We ran DFT (LDA) on InAlPAs [Pmm2] (-1.5% uniaxial strain along [001]) and found that its volume per atom is 23.4 Å³/atom.
When CdSiP2 [I-42d] is calculated with DFT (LDA), the volume per atom is 20.6 Å³/atom.
We ran PET-OMAD-S (machine-learned potential) on ordered AlP0.6As0.4 [I-4m2] and found that its volume per atom is 21.4 Å³/atom.
When YGa3Al2 [P-3m1] is calculated with MS2, the volume per atom is 18.4 Å³/atom.